First-principles data

Calculations on tetragonal BaAu2(SO4)4 in I422 with G0W0 with spin-orbit coupling yield a calculated bandgap of 4.50 eV. Calculations on Sc3Si3H2 in Cmcm with PBEsol yield a calculated bandgap of 0.00 eV. Calculations on monoclinic Na5AgSb2S6 in Pm with r2SCAN yield a calculated bandgap of 2.44 eV. With r2SCAN, we obtain for Na6CdO4 in P42/nmc a calculated bandgap of 1.92 eV. With HSE06, we obtain for MgHgPO4 in C2/c a calculated bandgap of 4.05 eV. With HSE06, we obtain for LiTlTe in P4/nmm a calculated bandgap of 1.33 eV. With r2SCAN, we obtain for monoclinic BiTaOF6 in P2_1 a calculated bandgap of 5.00 eV. Calculations on orthorhombic Cs2Te2 in Immm with G0W0 with spin-orbit coupling yield a calculated bandgap of 2.57 eV. With HSE06, we obtain for SnWO4 in I41/a a calculated bandgap of 3.05 eV. Experiment gives SnWO4 (β (cubic), P213) a band gap of 2.7 eV (direct, approximate). With HSE06, we obtain for PbGeSe2 in R3m a calculated bandgap of 0.67 eV. Calculations on Ag2IF·H2O in P21 with DD-r2SCANH with spin-orbit coupling yield a calculated bandgap of 2.92 eV. With HSE06, we obtain for monoclinic K2SiOTe2 in P2_1 a calculated bandgap of 3.30 eV. Calculations on orthorhombic Sr3O2(O2) in Imm2 with DD-r2SCANH with spin-orbit coupling yield a calculated bandgap of 6.68 eV. With HSE06, we obtain for trigonal RbInP2Se6 in P312 a calculated bandgap of 2.16 eV. With GW (G₀W₀@r2SCAN), we obtain for hexagonal RbBa(CO3)F in P-6m2 a calculated bandgap of 7.25 eV. With r2SCAN+D4, we obtain for triclinic NOBrF6 in P1 a calculated bandgap of 3.51 eV. With HSE06, we obtain for tetragonal LiScMg2Si2 in P-4m2 a calculated bandgap of 0.91 eV. Calculations on Cs2Pd3Te4 in Fmmm with HSE06 yield a calculated bandgap of 1.16 eV. Calculations on cubic Pb3SnPo4 in Pm-3m with HSE06 yield a calculated bandgap of 0.00 eV. With HSE06, we obtain for orthorhombic RbCuO in Cmcm a calculated bandgap of 2.25 eV. With HSE06, we obtain for tetragonal thorium diselenide (ThSe2) in P4/n a calculated bandgap of 1.53 eV. Calculations on rhombohedral W2PSe4Cl3 in R3 with r2SCAN+rVV10 yield a calculated bandgap of 1.71 eV. With HSE06 with spin-orbit coupling, we obtain for orthorhombic Na2NiAs2 in Cmcm a calculated bandgap of 0.68 eV. With optB86b-vdW, we obtain for trigonal PdHfS4 in P-3m1 a calculated bandgap of 0.43 eV.